Simulation summary

[PW6B95-D3(BJ)//ωB97X-D3(BJ)] NbF4···GeH3F product complex formed by gas-phase abstraction from NbF5 by GeH3, doublet (remark: not checked against measurements): relative enthalpy at 298 K (vs. separated reactants) = -79.4 kJ/mol
[PW6B95-D3(BJ)//ωB97X-D3(BJ)] initial complex formed by InCl3 and Si2Cl6 en route to In(SiCl3)Cl2 and SiCl4 via gas-phase silylation, singlet (remark: not checked against measurements): relative enthalpy at 298 K (vs. separated reactants) = -30.0 kJ/mol